Q: What does PBEsol give for the band of the antisymmetric deformation of CH3 bonded to Si (6 modes per cell) at the reacting site after the step N-H* + SiMe3(NMe2) → N-SiMe3* + HNMe2 on α-cristobalite SiO2(101) slab bearing 4.9 NH2 per square nanometer of surface (1.6 nm² cell) (remark: not checked against measurements; one of several forms of this termination; the product may have lower forms; rough, from few k-points)?
A: The IR intensity per cell summed over both in-plane directions is 11 km/mol.

Task: estimate the r2SCAN on r2SCAN+rVV10 geometries result for reacted PH3 (split into P (on Mo) and 3 × H (on Mo)) on bare Mo(110) (coverage 0.89 per nm²) (remark: other products may be lower).
Answer: WF after adsorption 4.76 eV